| formula | space group | case | functional | result |
|---|---|---|---|---|
| AcSeBr | P4/nmm | - | PET-OMat-S (machine-learned potential) | volume 35 Å^3/atom |
| K2GeMoN4 | I-4 | - | MACE-MPA-0 (machine-learned potential) | bulk elastic modulus 53 GPa |
| ordered Mg0.25Cd0.25Zn0.5Te0.5S0.5 | Cm | - | PBEsol+D3(BJ) | average electron effective mass 0.13 m_0 |
| MnSn | P6/mmm | - | r²SCAN+rVV10 | calculated energy band gap 0.0 eV |
| ordered Na0.5Cs0.5LaTe2 | P2/m | - | B3LYP | lowest Γ-point phonon frequency excluding acoustic modes (imaginary reported as negative) -48.00 cm^-1 |
| In7P2AsSb4 | R3m | - | GGA-PBEsol | volume 31 Å^3/atom |
| LaFeCo2 | R-3m | - | r²SCAN | lowest Γ-point phonon frequency excluding acoustic modes (imaginary reported as negative) 82.33 cm^-1 |
| Al2SSe2 | C2/m | - | HSE06+D3(BJ) | calculated energy band gap 2.8 eV |
| WPd3 | I4/mmm | uniaxial strain ε = +2% along [110] | r²SCAN | average DOS within approximately ±0.2 eV of the Fermi level 0.638 states/eV per atom; Fermi velocity averaged over the Fermi surface 4.097 10⁵ m/s; ΔE vs. the undeformed cell 4.945 meV per atom; uniaxial stress (tension positive) 5.039 GPa |
| Pt2SeS | Fmmm | -2.25% uniaxial strain along [100] | PET-OMAD-S (machine-learned potential) | lowest Γ-point phonon frequency excluding acoustic modes (imaginary reported as negative) 50.36 cm^-1 |
| ordered W2Al0.25Ga0.75 | Immm | - | r²SCAN | ω_max(Γ) of the simulation cell 337.3 cm^-1; mixing energy relative to W2Al and W2Ga in the I4/mmm structure -0.161 meV per atom |
| Co2AgGa2 | P-3m1 | - | GGA-PBEsol | average DOS within approximately ±0.2 eV of the Fermi level 0.827 states/eV per atom; spin polarization P close to the Fermi level -1.34 %; modulus of rigidity (Hill average) 34.95 GPa; Hill-averaged Young's modulus 97.05 GPa; stiffness matrix element C11 196.6 GPa; stiffness matrix element C12 149.5 GPa |